According to r2SCAN+U, LiCaMoF6 [P4_2nm, No. 102] has a mh (∥ ab) of 27 m_0.
At the DFT-r2SCAN level, triclinic silver dimolybdate shows an elastic tensor component C45 of 4.4 GPa, an elastic tensor component C46 of 1.7 GPa and an elastic tensor component C56 of 1.6 GPa.
According to r2SCAN+U, Cs2KPuBr6 [Fm-3m, No. 225] has a Pu–Br nearest-neighbor distance of 2.86 Å, a K–Br nearest-neighbor distance of 3.11 Å and a Cs–Br nearest-neighbor distance of 4.22 Å.
At the DFT-r2SCAN level, CrNi2Zn [P4/mmm, No. 123] shows an interband ε2 at 3 eV of 13 and an interband ε2 at 5 eV of 8.1.
At the DFT-r2SCAN level, LaAuZnGa2 [I-4m2, No. 119] (remark: metallic, and in good metals electrons carry most of the heat) shows a κe (Wiedemann–Franz, 300 K) of 43 W/(m·K), a Pugh's ductility index (B/G) of 2.14, a longitudinal sound velocity of 4.07 km/s, a transverse speed of sound of 2.18 km/s, an average elastic wave velocity vm of 2.44 km/s, a T_Debye of 266 K and a minimum lattice thermal conductivity of 0.63 W/(m·K).
At the DFT-r2SCAN level, CaYCuS3 [Cmcm, No. 63] shows a mh* (∥ a) of 0.99 m_0, an effective mass of holes in the c direction of 1.0 m_0 and a hole effective mass along b of 2.9 m_0.
At the DFT-HSE06 level, Cu3Sn(PO4)4 [Pm, No. 6] shows a computed energy gap of 1.45 eV.
At the r2SCAN+rVV10 level, CoFeS2 [Aem2, No. 39] shows an elastic tensor component C44 of 17.6 GPa, an elastic tensor component C55 of 15.2 GPa and an elastic tensor component C66 of 45.1 GPa.
According to DFT-r2SCAN, Ba6Sr2RhPd [Fm-3m, No. 225] has a bulk modulus K of 15 GPa.
According to DFT-r2SCAN, Ca2AgAu6 [P-3m1, No. 164] has a spectral reflectance R(λ) at 450 nm of 51 %, a spectral reflectance R(λ) at 550 nm of 66 %, a spectral reflectance R(λ) at 633 nm of 72 % and a spectral reflectance R(λ) at 650 nm of 73 %.
At the DFT-r2SCAN level, K3Au5In [Imma] shows a bare Drude plasma energy of 2.70 eV, a lowest bare plasma energy over all polarisations of 2.25 eV, a Q_LSP (−ε′/ε″) at 633 nm of 0.09, a solar-weighted absorptance of an optically thick sample of 46 %, a VLT (10 nm film) of 30 % and a hyperbolic window width of 0.00 eV.
At the DFT-HSE06 level, Cs3LiPu2Cl9 [P-3m1, No. 164] shows a computed energy gap of 0.00 eV.